Within DFT (r2SCAN), Br(O) in wurtzite beryllium oxide is found to have a nearest-neighbour Br–Be distance, charge state 0 of 2.04 Å, a Δr(Br) from the lattice site, q = 0 of 0.06 Å, a nearest-neighbour Br–Be distance, charge state -1 of 2.03 Å and a Δr(Br) from the lattice site, q = -1 of 0.06 Å.